[PBEsol] polar orthorhombic (Pca21) HfO2, (001) film at +1% biaxial strain, single domain, axis 1 the long one and 3 along the polarization as counted from fluorite (remark: not checked against measurements): elastic constant C44 = 90 GPa, elastic constant C55 = 85 GPa, elastic constant C66 = 124 GPa
[PBEsol] vacancy-compensated Gd-doped Pca2₁ Hf0.5Zr0.5O2, Gd on 6.25% of cation sites and vacancies on 1.56% of O sites, (001) film at +3% biaxial strain, one quasi-random Hf15Zr15Gd2O63 cell, single domain, axis 1 the long one and 3 along the polarization as counted from fluorite (remark: not checked against measurements): elastic constant C44 = 72 GPa, elastic constant C55 = 37 GPa, elastic constant C66 = 76 GPa
[r²SCAN+rVV10] polar o-ZrO2 co-doped on the cation sublattice with La (6.25%) and Nb (6.25%), stress-free, one quasi-random Zr28La2Nb2O64 cell, single domain, axis 1 the long one and 3 along the polarization as counted from fluorite (remark: not checked against measurements): elastic constant C44 = 82 GPa, elastic constant C55 = 79 GPa, elastic constant C66 = 114 GPa
[HSE06] Al/F co-substituted polar orthorhombic Hf0.5Zr0.5O2, Al at 12.5% of the cation sublattice and F at 6.25% of the anion sublattice, stress-free, one quasi-random Hf14Zr14Al4O60F4 cell, single domain, axis 1 the long one and 3 along the polarization as counted from fluorite (remark: not checked against measurements; a more distorted form of the stress-free polar phase is lower): elastic constant C44 = 79 GPa, elastic constant C55 = 30 GPa, elastic constant C66 = 86 GPa
[LDA] polar orthorhombic Hf0.5Zr0.5O2 (space group 29) with a cation-site Ge fraction of 6.25%, (111) film at -2% biaxial strain, one quasi-random Hf15Zr15Ge2O64 cell, single domain, axis 1 the long one and 3 along the polarization as counted from fluorite (remark: not checked against measurements): elastic constant C44 = 84 GPa, elastic constant C55 = 86 GPa, elastic constant C66 = 129 GPa
[HSE06] polar orthorhombic (Pca21) HfO2 with Si on 6.25% of the cation sites and uncompensated vacancies on 1.56% of the O sites, stress-free, one quasi-random Hf30Si2O63 cell, single domain, axis 1 the long one and 3 along the polarization as counted from fluorite (remark: not checked against measurements): elastic constant C44 = 91 GPa, elastic constant C55 = 47 GPa, elastic constant C66 = 105 GPa
[r²SCAN] vacancy-compensated Ga-doped Pca2₁ Hf0.5Zr0.5O2, Ga on 12.5% of cation sites and vacancies on 3.12% of O sites, (111) film at +2% biaxial strain, one quasi-random Hf14Zr14Ga4O62 cell, single domain, axis 1 the long one and 3 along the polarization as counted from fluorite (remark: not checked against measurements; the polar phase is strongly distorted): elastic constant C44 = 59 GPa, elastic constant C55 = 33 GPa, elastic constant C66 = 55 GPa
[r²SCAN+rVV10] polar orthorhombic (Pca21) HfO2 with N on 3.12% of the anion sites and compensating vacancies on 1.56% of the O sites, stress-free, Hf32O61N2 cell, single domain, axis 1 the long one and 3 along the polarization as counted from fluorite (remark: not checked against measurements): elastic constant C44 = 93 GPa, elastic constant C55 = 94 GPa, elastic constant C66 = 131 GPa
[HSE06] polar orthorhombic (Pca21) HfO2 with Al on 12.5% of the cation sites, Si on 6.25% of the cation sites and compensating vacancies on 3.12% of the O sites, stress-free, one quasi-random Hf26Al4Si2O62 cell, single domain, axis 1 the long one and 3 along the polarization as counted from fluorite (remark: not checked against measurements; the polar phase is strongly distorted): elastic constant C44 = 72 GPa, elastic constant C55 = 29 GPa, elastic constant C66 = 77 GPa
[PBEsol] vacancy-compensated Mn-doped Pca2₁ ZrO2, Mn on 6.25% of cation sites and vacancies on 3.12% of O sites, stress-free, one quasi-random Zr30Mn2O62 cell, single domain, axis 1 the long one and 3 along the polarization as counted from fluorite (remark: not checked against measurements): elastic constant C44 = 69 GPa, elastic constant C55 = 68 GPa, elastic constant C66 = 99 GPa
[PBEsol] polar orthorhombic (Pca2_1) ZrO2, Gd on 12.5% of cation sites, Si on 6.25% of cation sites, compensating O vacancies on 3.12% of O sites, stress-free, one quasi-random Zr26Gd4Si2O62 cell, single domain, axis 1 the long one and 3 along the polarization as counted from fluorite (remark: not checked against measurements; the polar phase is strongly distorted): elastic constant C44 = 53 GPa, elastic constant C55 = 55 GPa, elastic constant C66 = 81 GPa
[r²SCAN] vacancy-compensated La-doped Pca2₁ ZrO2, La on 6.25% of cation sites and vacancies on 1.56% of O sites, stress-free, one quasi-random Zr30La2O63 cell, single domain, axis 1 the long one and 3 along the polarization as counted from fluorite (remark: not checked against measurements): elastic constant C44 = 80 GPa, elastic constant C55 = 70 GPa, elastic constant C66 = 102 GPa
[LDA] vacancy-compensated Cd-doped Pca2₁ HfO2, Cd on 9.38% of cation sites and vacancies on 4.69% of O sites, stress-free, one quasi-random Hf29Cd3O61 cell, single domain, axis 1 the long one and 3 along the polarization as counted from fluorite (remark: not checked against measurements): elastic constant C44 = 77 GPa, elastic constant C55 = 69 GPa, elastic constant C66 = 101 GPa
[r²SCAN+rVV10] polar orthorhombic (Pca21) HfO2 with Sc on 12.5% of the cation sites and Ta on 12.5% of the cation sites, stress-free, one quasi-random Hf24Sc4Ta4O64 cell, single domain, axis 1 the long one and 3 along the polarization as counted from fluorite (remark: not checked against measurements): elastic constant C44 = 95 GPa, elastic constant C55 = 95 GPa, elastic constant C66 = 137 GPa
[r²SCAN+rVV10] polar o-ZrO2 co-doped on the cation sublattice with Y (12.5%) and Nb (12.5%), stress-free, one quasi-random Zr24Y4Nb4O64 cell, single domain, axis 1 the long one and 3 along the polarization as counted from fluorite (remark: not checked against measurements): elastic constant C44 = 81 GPa, elastic constant C55 = 78 GPa, elastic constant C66 = 116 GPa
[PBEsol] polar orthorhombic (Pca21) HfO2 with V on 6.25% of the cation sites and N on 3.12% of the anion sites, stress-free, one quasi-random Hf30V2O62N2 cell, single domain, axis 1 the long one and 3 along the polarization as counted from fluorite (remark: not checked against measurements): elastic constant C44 = 81 GPa, elastic constant C55 = 72 GPa, elastic constant C66 = 119 GPa